Computed values

crystal	case	functional	remark	Hf 4f7/2 BE (vs. E<sub>vac</sub> of the adsorbate-free surface, one-point calibration to experiment) [eV]
bare monoclinic-phase HfO<sub>2</sub> (-111) substrate	surface Hf atom (bonded to 5 O, and to F of the adsorbate; 1.0 Å below the adsorbate-free surface's top heavy atom) beside the adsorbed product of the step WF5* → WF4* + F* (earlier: WF6 dissociates at its bond to F), coverage 0.76 per nm²	HSE06 ΔSCF on r2SCAN+rVV10 geometries	its lab check passed, but had no case like this; its calibration, in a metal, may not carry over; the product may have lower forms; less sure for a transition metal in a compound	22.04